First-principles data

| crystal | symmetry | case | theory | remark | principal ¹³⁹La hyperfine value (smallest in size) [MHz] | principal ¹³⁹La hyperfine value (middle in size) [MHz] | principal ¹³⁹La hyperfine value (largest in size) [MHz] |
|---|---|---|---|---|---|---|---|
| hexagonal lanthanum oxide | P-3m1, #164 | O-Al pair ($\mathrm{O_{i}}$–$\mathrm{Al_{La}}$), charge +1, spin 1/2, about C1 symmetry, nucleus: La with 7 O at 2.34 to 2.82 Å, 5.02 Å from the atom with the most spin | HSE | the isotropic part lacks core polarization | 8.26 | 8.34 | 13.2 |